First-principles data

According to DFT (r2SCAN), TiIrO₄ [P4̄2₁m, #113] has a volumetric mass density of 7.964 g/cm3 and an average nearest-neighbour interatomic distance of 1.939 Å.
At the DFT (r2SCAN) level, K₂SeF₂Cl₄ [I4/mmm, #139] shows an orientationally averaged effective hole mass (harmonic average) of 1.612 m_0.
According to DFT (r2SCAN), Mn2HgS2Te [Imm2] (remark: not the ground state) has an orientationally averaged effective hole mass (harmonic average) of 0.204 m_0 and a largest atomic spin magnetic moment of 4.303 Bohr magnetons.
At the HLE17 level, BP [P63/mmc] (remark: doubtful) shows an electron band mass of 0.33 m_0. In experiments on BP (zincblende, F-43m), the electron mass is 0.67 m_e (300 K).
According to DFT-PBEsol, Pb₅MgSe₃S₃ [P4/mmm, #123] (remark: without LO-TO splitting) has an ω_max(Γ) of 244 cm-1.
At the DFT (r2SCAN) level, TaAl₂ [Pnma, #62] shows a ΔE_f of -0.32 eV atom⁻¹.
At the OFR2 level, Y₂AgZn₄Ga₃ [P4̄m2, #115] shows an electronic density of states near the Fermi level (within about 0.2 eV) of 0.332 states/eV per atom.
According to DFT (LDA), C₁₄H₉I [Pnma, #62] (pressurized to 6 GPa) has a computed minimum direct band gap of 2.191 eV.
At the DFT (r2SCAN) level, FeAlSn [I4mm, #107] (lattice parameters set to FeAlGe values) shows an electronic density of states near the Fermi level (within about 0.2 eV) of 0.148 states/eV per atom, a spin polarization around the Fermi energy of 99.78 %, a Hill shear modulus of 111.0 GPa, a Young's modulus E in the Hill approximation of 292.7 GPa, a C11 of 323.2 GPa and a C12 of 225.8 GPa.
At the DFT-PBEsol level, KNaMnH₆ [F4̄3m, #216] shows a length of lattice vector a of 7.716 Å, a volumetric mass density of 1.780 g/cm3 and an average nearest-neighbour interatomic distance of 1.885 Å.
At the M06-SX level, SrGa₄Ge₃ [P4/mmm, #123] shows a computed bandgap of 0.00 eV.
At the DFT-PBEsol level, Sc₃RhGaAl₂SnGe [Pm, #6] shows an electronic density of states near the Fermi level (within about 0.4 eV) of 0.364 states/eV per atom.
According to optPBE-vdW, Pt₂Al [Pnma, #62] has an electronic density of states near the Fermi level (within about 0.4 eV) of 0.364 states/eV per atom.
According to DFT-PBEsol, Co₄Pd₃Cu [Immm, #71] has a computed bandgap of 0.00 eV.
According to HSE12, Ni₂CuSe₆ [C2/m, #12] (uniaxially strained by -1% along [010]) has an electronic density of states near the Fermi level (within about 0.2 eV) of 0.367 states/eV per atom.
According to MACE-MPA-0 (machine-learned potential), Cs₂Sr₂PAs [P4mm, #99] has an average volume per atom of 39.5 Å^3/atom.
At the PET-OMat-S (machine-learned potential) level, YPd₂Al₃ [P6/mmm, #191] shows an incompressibility of 113 GPa.
According to DFT (r2SCAN), InAl2GaSb3As [Pm] has a minimum first-shell coordination distance d_min of Ga of 2.585 Å and a longest Ga bond length in the first coordination shell of 2.717 Å.
At the MACE-MPA-0 (machine-learned potential) level, WMo₂Ni [P4/mmm, #123] shows an average volume per atom of 14.5 Å^3/atom.
According to PBEsol+D3(BJ), Sr2AuBiO6 [C2/m] has an orientationally averaged effective hole mass (harmonic average) of 3.019 m_0.
At the DFT-PBEsol level, 9R-barium metasilicate (under biaxial strain of -0.75% in the (0001) plane) shows an electron band mass of 0.42 m_0.
At the DFT (r2SCAN) level, La₂Co₃RuGe₄ [P4̄m2, #115] shows a magnetic moment per atom of 0.16 μB/atom.
At the DFT (LDA) level, VRu₃ [Imm2, #44] shows an electronic density of states near the Fermi level (within about 0.2 eV) of 0.812 states/eV per atom and an avg. Fermi velocity v_F of 4.017 10⁵ m/s.
At the OFR2 level, TiAl₇ [Fm3̄m, #225] (under biaxial strain of +1% in the (001) plane) shows an average volume per atom of 15.9 Å^3/atom.
According to DFT (r2SCAN), Ag₃Cu₂NiSb₂ [R3m, #160] has a ΔE_f of 0.15 eV atom⁻¹.
According to SOGGA, In₅AlP₅Sb [Pmm2, #25] has a ΔE_f of -0.15 eV atom⁻¹.
According to Stillinger-Weber (force field), Cd₇STe₆ [R3m, #160] (remark: without LO-TO splitting) has an ω_max(Γ) of 327 cm-1.
According to DFT (r2SCAN), MgV₅O₁₂ [C2, #5] has a length of lattice vector a of 9.953 Å, a b-axis length of 8.943 Å, a lattice parameter c of 5.746 Å, a volumetric mass density of 3.264 g/cm3, an average nearest-neighbour interatomic distance of 1.729 Å and a lattice angle β of the conventional cell of 110.5 degrees.
At the MACE-MPA-0+D3(BJ) (machine-learned potential) level, CH₄N₂Se [P2₁/c, #14] (remark: doubtful: it relaxed to a cell whose proportions differ from the given one's by over 8%) shows an average volume per atom of 12.9 Å^3/atom.
According to SCAN+rVV10, Sn₂CdS₃ [I4/mmm, #139] has an average volume per atom of 23.4 Å^3/atom.
According to r2SCAN+rVV10, Ca₂IrGaO₆ [C2/m, #12] has an electronic density of states near the Fermi level (within about 0.2 eV) of 0.375 states/eV per atom, a spin polarization around the Fermi energy of -98.36 % and a largest atomic spin magnetic moment of 1.113 Bohr magnetons.
At the HSE06+D3 level, InSb3S2Te4 [Pm] (-2% biaxial strain in the (001) plane) shows a computed minimum direct band gap of 0.996 eV, a strain energy per atom of 5.881 meV per atom and an average of the two in-plane principal stresses (tension taken as positive) of -1.577 GPa.